When SnPbGe₂Si₂₀ in P1 is calculated with DFT (PBE) (remark: doubtful: the gap is so narrow that the bands may be inverted), the hole mass (harmonic mean over directions) is 0.195 m_e.
We ran PBE0@PBE on Mg2STe in Cm (under +2.4% of biaxial strain in the (11-20) plane (on the ordered crystal's own axes)) and found that its computed widest gap near the Fermi level is 2.725 eV and its computed gap between filled and empty levels is 2.725 eV.
When Zn₂PI(112̄0) in P3m1 (8.1 Å thick layer) is calculated with HSE06@PBE, the electron affinity is 3.11 eV.
When V(Al)⁰ (site 1 of 3) in ScAl₃O₆ in R3 (calculated in a cell of 40 atoms) is calculated with DFT-LDA, the net spin moment of the cell is 3 μB and the largest spin moment on one atom is 0.339 μB.